Formula  Space group  Functional  Remark  Mixing energy relative to NiSi2 and RuSi2 in the Fm-3m structure [meV/atom]
NiRuSi4  P4/mmm, no. 123  PET-OMat-S (machine-learned potential)  doubtful: the cell and its end members may not have kept one structure  -32.21